* Ir self-diffusion along the coherent interface of Ir(111) with Ru(0001), surface cell ratio 1:1, misorientation 0°, Ru strain ε1 = 0.5%, ε2 = 0.5%: DFT-r2SCAN (remark: this method missed its lab check; an idealized interface; metastable, as the host can rebuild around the defect) Em^SIA along [-101] for Ir 0.50 eV, Em^SIA along [1-21] for Ir 0.50 eV